formula	case	method	remark	EA [eV]
As₂Se₃	freestanding sheet	GGA-PBEsol	-	4.05
Sc₂SSeTe	freestanding sheet	r²SCAN	doubtful	4.57
In3Ga5Se8	sheet, +2% biaxial strain in its plane	GGA-PBE	-	4.13
ScInTe₃	freestanding sheet	GGA-PBE	doubtful	3.77
Ge2NCl	sheet	SCAN	-	4.10
VBr₃	freestanding sheet, in-plane ε_xx = ε_yy = +0.5%	LAK	-	5.71
AlN	freestanding sheet	r²SCAN	-	2.09
BaSn3O4	sheet	GGA-PBEsol	doubtful	3.48
TiSSe	freestanding sheet, lattice parameters set to HfSSe values	rSCAN	doubtful	5.54
CdTeMoO₆	freestanding sheet	LDA	-	4.94
SnS₂	freestanding sheet, lattice parameters set to PtS₂ values	GGA-PBE	-	5.04
SnGeS₂Se₂	freestanding sheet, +2% uniaxial strain along the shortest lattice vector	r²SCAN	-	5.73
BiSbTe₃	freestanding sheet, in-plane uniaxial ε = +1.5%, ⊥ shortest lattice translation, other dimensions kept constant	HSE06@PBE	-	4.20
SnSSe	freestanding sheet, in-plane ε_xx = ε_yy = -1.2%	HSE06	doubtful	4.74
GeO	sheet, on the lattice of NiO	HSE06	-	3.29
Hf3ZrSe7Te	sheet, +4.8% biaxial strain in its plane	GGA-PBE	-	4.88
Mo₂S₃Se	freestanding sheet, in-plane ε_xx = ε_yy = -1.2%	HSE06@PBE	doubtful	3.84
Bi₂SSeTe	freestanding sheet, in-plane ε_xx = ε_yy = +1.5%	HSE03	doubtful	4.73
PbS	freestanding sheet, lattice parameters set to SnS values	HSE06@PBE	-	2.84
InBCO	freestanding sheet	GGA-PBEsol	doubtful	6.62
InTe	sheet, +0.5% biaxial strain in its plane	GGA-PBEsol	-	3.89
GeSe	freestanding sheet	HSEsol	-	4.15
SnO2	sheet, +2% uniaxial strain in its plane, at right angles to a shortest lattice vector	GGA-PBEsol	-	5.62
AgCl	freestanding sheet	HSE06	-	4.53
MgPbO2	sheet, +1.5% biaxial strain in its plane	GGA-PBEsol	doubtful	1.89
NiH2O2	sheet	LDA+U	-	1.52
InSbTe₃	freestanding sheet	GGA-PBEsol	doubtful	4.45
ScSbSe₃	freestanding sheet	r²SCAN	-	4.93
BiScSeTe₂	freestanding sheet, +2.4% uniaxial strain along the shortest lattice vector	r²SCAN	-	4.69
Sb₂SeTe₂	freestanding sheet, in-plane ε_xx = ε_yy = -3%	GGA-PBEsol	doubtful	4.24
Bi2S3	sheet	GGA-PBEsol	-	5.37
GeBiSbS₄	freestanding sheet	HSE06	doubtful: the step to a band edge, which was taken from another method's bands, may not hold here	5.82